DFT results

Mg4Rh2Cu (R-3m)
functional: r²SCAN
Rh 4d contribution to N(E_F) in states per eV per Rh atom: 0.32
Cu 3d contribution to N(E_F) in states per eV per Cu atom: 0.080

TaMn2Pd9 (P4/mmm)
functional: r²SCAN
Ta 5d contribution to N(E_F) in states per eV per Ta atom: 0.46
Mn 3d contribution to N(E_F) in states per eV per Mn atom: 0.18
Pd 4d contribution to N(E_F) in states per eV per Pd atom: 0.45

fluorite-type niobium dihydride
functional: r²SCAN
Nb 4d contribution to N(E_F) in states per eV per Nb atom: 0.90
H 1s contribution to N(E_F) in states per eV per H atom: 0.006

Y2Rh5ZnGa2 (P4/mbm)
functional: r²SCAN
Y 4d contribution to N(E_F) in states per eV per Y atom: 0.32
Rh 4d contribution to N(E_F) in states per eV per Rh atom: 0.45
Zn 3d contribution to N(E_F) in states per eV per Zn atom: 0.009
Ga 4s contribution to N(E_F) in states per eV per Ga atom: 0.041
Ga 4p contribution to N(E_F) in states per eV per Ga atom: 0.27